DFT results

GGA-PBEsol run on KNaLiNiO2 [I-4m2, #119] finished: average volume per atom = 14.6 Å3/atom